- CdBe2Se3 (Fdd2), free carriers (electrons): HSE06 with spin–orbit coupling highest power factor over relaxation time (with a coefficient of at least 100 microvolt per K, 300 K) 3.5 ×10¹⁰ W/(m K² s), highest power factor over relaxation time (with a coefficient of at least 100 microvolt per K, 600 K) 15 ×10¹⁰ W/(m K² s)